Computed values

formula & symmetry & functional & bulk modulus K [GPa] \\
\hline
PdSi2 & I4/mcm & HSE & 149 \\
Au4Mg3In5 & P-43m & GGA-PBEsol & 74 \\